Calculated properties

B3PW91 predicts that Mg2PbSe2Te in Immm, no. 71 has a theoretical smallest direct gap of 2.256 eV.
MS-B86bl predicts that Mn2Pd4SiGe in Amm2 (spins alternating (110) planes) has a mean density of states in a window of roughly ±0.4 eV centred on EF of 0.387 states/eV per atom and a maximum site-projected spin moment of 4.020 μB.
HSE06 gives Cu5Co3 in Pmm2, no. 25 a mean density of states in a window of roughly ±0.2 eV centred on EF of 0.293 states/eV per atom, a spin polarization near the Fermi level of -22.23 % and a maximum site-projected spin moment of 2.156 μB.
PBEsol gives AlCuBe2Te4 in I-42m, no. 121 a theoretical smallest direct gap of 1.595 eV.
r2SCAN gives La12Sn3Al in P4/mmm (on the lattice of La12Zn3Al) a theoretical VBM–CBM gap of 0.00 eV.
PBEsol predicts that SnGeSi4N8 in Pm, no. 6 (+0.5% [100] uniaxial strain) has an electron effective mass of 0.43 m_e.
HSE06 predicts that FeTaNbO6 in Cm (spins up-up-down) has a magnetic moment per atom of 0.15 Bohr magnetons per atom.
r²SCAN+SOC gives VMo3S8 in P6_3/mmc, no. 194 (remark: doubtful: it includes the strain energy of another functional's geometry) a formation energy from the elements of -0.99 eV/atom.